Computed values

[r2SCAN+rVV10] AlInN₂ in #156, spin-unpolarized: calculated density = 5.49 g/cm3, cohesive energy Ec = 4.78 eV/atom
[DFT-HSE06] PdS₃Si in #51: computed VBM–CBM gap = 1.29 eV